Computed values

PET-MAD-S 1.6 (machine-learned potential) run on hcp elemental tin in P6_3/mmc, (11-20) slab, 10.1 Å thick finished: specific surface energy = 0.26 J m-2; vs measured: Sn (phase not stated): mean surface energy 0.685 J/m² (at high temperature, zero creep)
GAM run on Rh2Cr in P6_3/mmc, (10-10) slab, 9.2 Å thick (remark: doubtful: it includes the strain energy of another functional's geometry) finished: specific surface energy = 2.17 J m-2
PET-OMat-S (machine-learned potential) run on CdPdCe in P-62m, (10-10) slab, 13.1 Å thick finished: specific surface energy = 0.79 J m-2
r²SCAN+rVV10 run on IrBa2O4 in I4/mmm, (001) slab, 19.8 Å thick (remark: doubtful: it includes the strain energy of another functional's geometry) finished: specific surface energy = 0.66 J m-2
PBEsol run on AuSrAs in I4_1md, (110) slab, 7.7 Å thick finished: specific surface energy = 0.66 J m-2
LDA run on CrIr in P-6m2, (11-20) surface, 9.3 Å film (remark: doubtful: it includes the strain energy of another functional's geometry) finished: specific surface energy = 3.47 J m-2
N12-SX run on ordered Ga0.2Al0.8P0.8As0.2 in Imm2, (100) slab, 5.8 Å thick (remark: doubtful: it includes the strain energy of another functional's geometry) finished: specific surface energy = 0.99 J m-2
r2SCAN run on Al3Ag in Pmmn, (100) slab, 4.4 Å thick finished: specific surface energy = 1.04 J m-2